First-principles data

α-cristobalite SiO2(101) with 4.9 Si-CH3 per nm², surface C atom (bonded to 3 H, and to O of the adsorbate; 1.4 Å above the adsorbate-free surface's top heavy atom) beside reacted O3 (turned into CH3O3 (with CH3 from the slab, on Si)), coverage 0.61 per nm² / PBEsol ΔSCF on r²SCAN+rVV10 geometries (remark: its lab check passed, but had no case like this; other products may be lower) / C 1s core-electron binding energy (CEBE) from the adsorbate-free substrate's vacuum level on a scale anchored to one measured line: 291.61 eV
bare monoclinic HfO2(-111), C atom (bonded to 3 C and Ru; one of 2 alike) of intact adsorbed Ru(EtCp)2, coverage 0.76 per nm² / HSE06 ΔSCF on r²SCAN+rVV10 geometries (remark: its lab check passed, but had no case like this) / C 1s core-electron binding energy (CEBE) from the adsorbate-free substrate's vacuum level on a scale anchored to one measured line: 290.24 eV
hydroxylated α-Al2O3(0001), with 15.3 bridging OH per nm², C atom (in C4H10AlO; bonded to 3 H and C; one of 2 alike) of the adsorbed product of the step O-H* + AlMe2(OiPr) → O-AlMe(OiPr)* + CH4, coverage 0.73 per nm² / PBEsol ΔSCF on r²SCAN+rVV10 geometries (remark: its lab check passed, but had no case like this; the product may have lower forms) / C 1s core-electron binding energy (CEBE) from the adsorbate-free substrate's vacuum level on a scale anchored to one measured line: 289.00 eV
Ru(0001), with a quarter layer of O in hcp hollows (2×2), C atom (bonded to 2 H and O, and to Ru of the surface) of intact adsorbed HCHO, coverage 0.99 per nm² / RPBE ΔSCF on r²SCAN+rVV10 geometries / C 1s core-level binding energy (CLBE, Fermi-level reference, aligned to one measured peak): 284.08 eV